DFT results

HSE06 on r2SCAN+rVV10 geometries gives Be-doped polar orthorhombic ZrO2 (Pca2₁) with Be on 3.12% of cation sites and charge-compensating vacancies on 1.56% of O sites ((001) film, in-plane biaxial strain 0%, a single quasi-random Zr31BeO63 configuration) (remark: not checked against measurements) a calculated energy band gap (counting any defect levels) of 5.18 eV.